Calculated properties

Crystal	System	Method	Remark	Result
O interstitial in low-density amorphous InGaZnO4 (5.24 g/cm³)	where the defect of charge 0 is a peroxide species, first O coordinated to Ga at 1.89 Å and Zn at 2.11 Å, second to Ga at 1.93 Å and Zn at 2.18 Å, E_F at the bottom of the conduction band, with respect to 1/2 O2	HSE06 (relaxed in HSE06)	a learned potential made the glass; not checked against measurements, and a related check on crystals missed; one site in one model; includes a lasting rearrangement of the glass	formation energy in charge state -2 -1.60 eV
Au solute atom at the Σ9 (221) symmetric tilt grain boundary about the [1-10] axis in body-centred cubic Mo	substituted for the most compressed Mo atom, one solute atom per 0.89 nm² of grain boundary	DFT-r2SCAN	this method missed its lab check	solute segregation energy, referenced to a substitutional site in bulk Mo (negative values favour segregation) -1.31 eV